{"formula": "Zn₃InBi₃", "sg": "P3", "xc": "r2SCAN+rVV10", "formation energy [eV/atom]": 0.01}
{"formula": "NiFeHTeO₆", "sg": "P2₁", "xc": "r2SCAN+U", "formation energy [eV/atom]": -1.30}
{"formula": "CoS", "sg": "F-43m", "expt.": "CoS (P63/mmc): formation enthalpy = -83 kJ/mol (298 K)", "xc": "r2SCAN+rVV10", "formation energy [eV/atom]": -0.49}
{"formula": "Hf₂SiO₆", "sg": "P1̄", "xc": "r2SCAN meta-GGA", "formation energy [eV/atom]": -3.49}